Co3O4(100) [Fd-3m] grown on LiCoO2(10-14) [R-3m] by r²SCAN+rVV10 with HSE06 band edges → VBO (Co3O4 − LiCoO2) -0.0145 eV, CBO (Co3O4 − LiCoO2) -1.07 eV
P-6m2 MoP(10-10) on P42/mmc PtS(101) by r²SCAN+rVV10 with HSE06 band edges (remark: this method failed a lab check: a barrier's change between two metals on one substrate) → n-SBH 0.619 eV, p-SBH 0.947 eV
TaB(010) [Cmcm]/NaTlO2(10-11) [R-3m] stack by r²SCAN+rVV10 (remark: this method failed a lab check: work of separation) → work of separation 4.46 J/m²
P42/mnm GeO2(110) on C2/m Ga2O3(100) by r²SCAN+rVV10 → work of separation 0.633 J/m², d_min (film–substrate) 2.09 Å, interface dipole barrier -0.991 eV
LiC(011) [Immm] grown on BaTe(100) [Fm-3m] by r²SCAN+rVV10 with HSE06 band edges → VBO (LiC − BaTe) -2.07 eV, CBO (LiC − BaTe) 0.528 eV
P63/mmc InGaO3(10-10) on P-3m1 Pd3P2S8(0001), fit 2 by r²SCAN+rVV10 → work of separation 0.148 J/m², d_min (film–substrate) 2.86 Å, interface dipole barrier 0.551 eV
Ir2Si(010) [Pnma]/CoSi2(110) [Fm-3m] stack by r²SCAN+rVV10 → work of separation 4.46 J/m², d_min (film–substrate) 2.32 Å, contact potential difference Φ(Ir2Si) − Φ(CoSi2) 0.227 eV
I41md NbP(001) on F-43m BN(110) by r²SCAN+rVV10 with HSE06 band edges (remark: this method failed a lab check: a barrier's change between two metals on one substrate) → n-SBH 3.05 eV, p-SBH 2.74 eV
RuAl(110) in contact with NaF(110) (rock salt type) by r²SCAN+rVV10 (remark: this method failed a lab check: a work of adhesion's change between two substrates) → work of separation 0.560 J/m², work of adhesion (lesser of the work of separation and twice the metal surface energy) 0.558 J/m², wetting angle θ 142 °
P63/mmc Re(10-10) on Fm-3m BaS(100) by r²SCAN+rVV10 with HSE06 band edges (remark: this method failed a lab check: a barrier's change between two metals on one substrate) → n-SBH 0.432 eV, p-SBH 2.63 eV
C(111) [Fd-3m]/MgMoN2(0001) [P6_3/mmc] stack by r²SCAN+rVV10 → d_min (film–substrate) 2.11 Å
film of Zr2Ni(110) [I4/mcm] on CaF2(111) [Fm-3m] by r²SCAN+rVV10 with HSE06 band edges (remark: this method failed a lab check: a barrier's change between two metals on one substrate) → n-SBH 2.51 eV, p-SBH 6.99 eV
Fm-3m Au(110) on P61 In2Se3(10-10) by r²SCAN+rVV10 → d_min (film–substrate) 2.52 Å, interface dipole barrier -0.126 eV
PbTiO3(110) [Pm-3m]/CuGaSe2(110) [I-42d] stack by r²SCAN+rVV10 → work of separation 1.14 J/m², d_min (film–substrate) 1.86 Å, interface dipole barrier -1.53 eV
GaAs(111)A [F-43m]/InSe(0001) [P6_3/mmc] stack, fit 2 by r²SCAN+rVV10 → work of separation 0.370 J/m², d_min (film–substrate) 2.99 Å, interface dipole barrier 0.228 eV
P-6m2 WN(10-10) on R-3m CdCN2(01-12) by r²SCAN+rVV10 → d_min (film–substrate) 2.12 Å, interface dipole barrier 0.927 eV
Cmcm BaPd(111) on Fddd RuAl2(101) by r²SCAN+rVV10 (remark: this method failed a lab check: work of separation) → work of separation 1.93 J/m²
SiO2 with a NiTa overlayer by r2SCAN meta-GGA (remark: a learned potential made the glass) → metal gate effective work function 4.06 eV, vacuum work function of the separated metal slab 4.32 eV, unrelaxed W_ad 1.02 J/m²
SnS2(0001) [P-3m1]/WS2(0001) [P6_3/mmc] stack by r²SCAN+rVV10 → work of separation 0.267 J/m², d_min (film–substrate) 3.45 Å, interface dipole barrier 0.0287 eV
RbPrSe2(0001) [R-3m] grown on Si(111) [Fd-3m], fit 2 by r²SCAN+rVV10 with HSE06 band edges (remark: 4f levels left out) → VBO (RbPrSe2 − Si) 0.411 eV, CBO (RbPrSe2 − Si) 1.81 eV
I4/m Hf5Te4(110) on P4/nmm ZrSiSe(001) by r²SCAN+rVV10 → work of separation 0.897 J/m², d_min (film–substrate) 2.74 Å, contact potential difference Φ(Hf5Te4) − Φ(ZrSiSe) -1.42 eV
Ga(111) [Cmce]/KNO3(11-20) [R3m] stack by r²SCAN+rVV10 (remark: this method failed a lab check: work of separation) → work of separation 0.333 J/m²
Cu2SnTe3(010) [Imm2]/Cu(110) [Fm-3m] stack, fit 4 by r²SCAN+rVV10 → work of separation 1.58 J/m², d_min (film–substrate) 2.47 Å, contact potential difference Φ(Cu2SnTe3) − Φ(Cu) 0.0411 eV
InP(110) [F-43m] grown on YCuO2(11-22) [P6_3/mmc], fit 2 by r²SCAN+rVV10 with HSE06 band edges → VBO (InP − YCuO2) 1.07 eV, CBO (InP − YCuO2) -1.48 eV
BaS(100) [Fm-3m]/SrS(100) [Fm-3m] stack by r²SCAN+rVV10 → work of separation 0.334 J/m², d_min (film–substrate) 3.37 Å, interface dipole barrier -0.0539 eV
NiMnSb(110) [F-43m]/Zn2SnO4(010) [Imma] [spinel (110)] stack by r²SCAN+rVV10 → d_min (film–substrate) 1.93 Å, interface dipole barrier 0.0874 eV
Au(111) [Fm-3m]/GeSb2Te4(0001) [R-3m] stack by r²SCAN+rVV10 (remark: this method failed a lab check: work of separation) → work of separation 0.758 J/m²
TiN(001) on LaScO3(100) (orthorhombic perovskite structure) by r²SCAN+rVV10 with HSE06 band edges → n-SBH 1.64 eV
InGaAs (18.75% In)–InGaAs (56.25% In) heterointerface, strained to InP (001) by HSE06+SOC → CBO (In0.5625Ga0.4375As − In0.1875Ga0.8125As) -0.116 eV, VBO (In0.1875Ga0.8125As − In0.5625Ga0.4375As) 0.0907 eV, computed energy gap of In0.1875Ga0.8125As 0.626 eV, computed energy gap of In0.5625Ga0.4375As 0.601 eV
bilayer with AlOCl on top of In2Se3-tet by r²SCAN+rVV10 with HSE06 band edges (remark: this method failed a lab check: barrier for holes) → VBO (In2Se3-tet − AlOCl) 3.41 eV
Pt2Si/Si(001) Schottky contact, with Mo segregation by r²SCAN with HSE06 band edges (remark: this method failed a lab check: a barrier's change on adding atoms) → n-SBH 0.538 eV, p-SBH 0.581 eV
TiSi/Si(110) Schottky contact by r2SCAN meta-GGA → interfacial energy γ 1.39 J/m²